Computed values

Within DFT (r2SCAN), the copper manganese selenide CuMn₃Se₄ in P-43m (remark: the magnetic order is undecided) is found to have a net magnetization of 1.75 Bohr magnetons per atom. Within DFT (r2SCAN), Gd₃Si₂B₂ in Immm is found to have a formation energy of -0.68 eV per atom. RbBa₂TiO₄F in I4/mcm was studied in DFT (r2SCAN), where its static dielectric constant κ equals 13.4. Within DFT (r2SCAN), the platinum selenide PtSe in P4₂/mmc (temperature: 300) is found to have a κL along the highest-κ direction at 300 K (r2SCAN, BTE) of 39.65 W/m·K, a directionally averaged lattice thermal conductivity κl at 300 K for a monoisotopic composition (Peierls–Boltzmann equation, r2SCAN) of 38.94 W/m·K, a four-phonon contribution to the total scattering rate of heat-carrying phonons at 300 K (BTE, r2SCAN) of 8.7 %, a phonon mean-free-path at a normalised accumulated thermal conductivity of 0.5 at 300 K (Peierls–Boltzmann equation, r²SCAN) of 179.4 nm, a BTE-calculated LTC along the a axis at 300 K using r2SCAN of 39.65 W/m·K and a κph(300 K) parallel to b from the Peierls–Boltzmann equation at the r²SCAN level of 39.65 W/m·K.